First-principles data

Formula; Space group; Case; Theory; Remark; Result
Co5Nb5PtRu; Imm2, no. 44; -; HSE; -; "density of states within about 0.4 eV of the Fermi level 0.535 states/eV per atom; spin polarisation near the Fermi level 18.04 %; largest spin moment on one atom 1.904 μB"
Si2GeSn; Imm2; -; HSE; -; density of states within about 0.4 eV of the Fermi level 0.019 states/eV per atom
FeZn4Zr; F-43m, no. 216; neutral point defect V_Zr, 24-atom cell; GGA-PBEsol; -; "density of states within about 0.4 eV of the Fermi level 0.464 states/eV per atom; spin polarisation near the Fermi level -72.21 %; net spin moment of the cell 3.999 μB; largest spin moment on one atom 1.698 μB"
CGe7; Pmm2, no. 25; point defect Al_Ge (site 1 of 5), 1 in 56; r²SCAN; -; density of states within about 0.4 eV of the Fermi level 0.075 states/eV per atom
HfZr3Al2C2; P3m1; neutral Al interstitial, 32-atom cell; DFT-LDA; -; density of states within about 0.4 eV of the Fermi level 0.339 states/eV per atom
Pd2Zr; I4/mmm, no. 139; neutral point defect V_Pd, 27-atom cell; HSE; -; density of states within about 0.4 eV of the Fermi level 0.436 states/eV per atom
MgLa4Zn3; Pmmm; -; GGA-PBEsol; -; density of states within about 0.4 eV of the Fermi level 0.956 states/eV per atom
BaCd; Pmma, no. 51; -; BEEF-vdW; -; density of states within about 0.4 eV of the Fermi level 0.893 states/eV per atom
N2Ti5V3; I4/mmm, no. 139; -; GGA-PBEsol; -; "density of states within about 0.4 eV of the Fermi level 0.838 states/eV per atom; shear modulus (Hill average) 97.25 GPa; Young's modulus (Hill average) 250.3 GPa; highest zone-centre vibration of the computed cell 686.2 cm⁻¹; Poisson's ratio (Hill average) 0.287; longitudinal speed of sound in a polycrystal 7.835 km/s"
Ba2MgSbO6; Fm-3m; Bi substituting for Sb, 1 in 4; r²SCAN; -; density of states within about 0.4 eV of the Fermi level 0.657 states/eV per atom
YRhAu2; P4/mmm; neutral Rh-on-Au antisite, 32-atom cell; HSE; doubtful; density of states within about 0.4 eV of the Fermi level 0.178 states/eV per atom
Ni6In2BiSb; P-6m2; neutral Ni vacancy (next to 2 In, 6 Ni and 3 Sb), 30-atom cell; r²SCAN; -; density of states within about 0.4 eV of the Fermi level 0.577 states/eV per atom
GeIn2SnTe4; P2/m, no. 10; point defect Bi_Te (next to 2 Ge, 3 In and 1 Sn), 12.5% Bi; HSE; -; density of states within about 0.4 eV of the Fermi level 0.357 states/eV per atom
MnCr2TeO8; Cmmm; -; r²SCAN+rVV10; not the ground state; "density of states within about 0.4 eV of the Fermi level 0.198 states/eV per atom; spin polarisation near the Fermi level 90.11 %; largest spin moment on one atom 2.910 μB"
Mo8NbTa2; C2/m, no. 12; -; r²SCAN+SOC; -; density of states within about 0.4 eV of the Fermi level 0.497 states/eV per atom
BGe3V5; P63/mcm, no. 193; point defect Pb_Ge, 16.7% Pb; HSE; -; density of states within about 0.4 eV of the Fermi level 0.483 states/eV per atom
Sb2SiV4; I4/mcm, no. 140; -; WC; -; density of states within about 0.4 eV of the Fermi level 0.878 states/eV per atom
Ag25Ge2; R-3m; far pair; rSCAN; doubtful; density of states within about 0.4 eV of the Fermi level 0.225 states/eV per atom
Hf3Zr4TaN8; R-3m; -; HSE; -; density of states within about 0.4 eV of the Fermi level 0.275 states/eV per atom
AlCuRhTi; F-43m, no. 216; point defect Si_Al, 1 in 8; rev-vdW-DF2; -; density of states within about 0.4 eV of the Fermi level 0.670 states/eV per atom
GeW3; Pm-3n, no. 223; neutral point defect V_Ge, 32-atom cell; HSE; -; density of states within about 0.4 eV of the Fermi level 0.361 states/eV per atom
Sr2MgPd3Ge4; C222; Ba substituting for Sr, 1 in 6; HSE; -; density of states within about 0.4 eV of the Fermi level 0.396 states/eV per atom
MgPPt5; P4/mmm, no. 123; -; r²SCAN+SOC; -; density of states within about 0.4 eV of the Fermi level 0.409 states/eV per atom
HfTiNbN3; P3m1; -; SCAN+rVV10; doubtful: the result may have an error that comes from the set-up or the analysis; density of states within about 0.4 eV of the Fermi level 0.395 states/eV per atom